DFT results

formula	system	functional	remark	adsorption-induced dipole moment per cell, positive if its positive end points away from the surface [e Å]	ΔE_ZPE of adsorption [eV]	harmonic adsorption entropy at 250 °C and 1 bar [J/(mol K)]
dried amorphous SiO2, with strained, exposed Si and 1.4 free OH per nm²	(cyclopentadienyl)tris(dimethylamido)hafnium adsorbed, 1.45 nm² cell	r2SCAN+rVV10	one patch of a glass that a learned potential made; the adsorbed molecule has a nearly broken bond; the slab has a lower form	1.16	0.25	-294